Computed values

Task: estimate the DFT-PBE result for Ag₃Cu₃Sn₂ (space group Pmm2) (+2.25% shear strain between [010] and [100]).
Answer: calculated band gap 0.00 eV

Q: What does rVV10 give for TiHfS₃Se (space group P3m1) (remark: doubtful)?
A: The density of states within about 0.2 eV of the Fermi level is 0.089 states/eV per atom.

Task: estimate the DFT-PBE result for orthorhombic PtSi (space group Pnma).
Answer: bulk modulus 173 GPa

Task: estimate the PBE+D3(BJ) result for CdO (space group P42/mnm).
Answer: bulk modulus 82 GPa
Experiment gives CdO (monteponite, Fm-3m) a bulk modulus of 148 GPa (isothermal).

Task: estimate the DFT-r2SCAN result for YSc₃In₃N₇ (space group R3m).
Answer: hole mass (harmonic mean over directions) 0.440 m_e

Q: What does MACE-MPA-0 (machine-learned potential) give for Pt2NI (space group P-4m2)?
A: The shear modulus (Hill average) is 17.78 GPa, the Young's modulus (Hill average) is 49.23 GPa, the elastic constant C11 is 102.3 GPa, the elastic constant C12 is 30.73 GPa, the elastic constant C13 is 68.84 GPa and the elastic constant C33 is 138.6 GPa.

Task: estimate the DFT-HSE06 result for Ba₂ScNbO₆ (space group P4/mmm) (+2% uniaxial strain along [110]).
Answer: calculated smallest direct gap 1.790 eV

Task: estimate the DFT-PBEsol result for Ga₂Se₃ (space group R3̄c) (at 0.5 GPa).
Answer: lattice constant a 6.471 Å, lattice constant c 17.48 Å, density 5.915 g/cm³, mean distance to the nearest neighbour 2.520 Å, shortest distance from Ga to its first shell of neighbours 2.520 Å and longest distance from Ga to its first shell of neighbours 2.664 Å